Calculated properties

Task: estimate the HSE result for monoclinic C13H14ClNO2S2 (P2_1).
Answer: computed least direct gap 3.62 eV and computed band gap with spin-orbit coupling 3.58 eV